{"formula": "cubic La2O3", "sg": "Ia-3", "xc": "r2SCAN meta-GGA", "calculated direct gap E_g,dir [eV]": 4.050, "observed": "La2O3 (C-form, Ia-3): optical gap 5.6 eV (film, onset of strong absorption, UV absorption edge)"}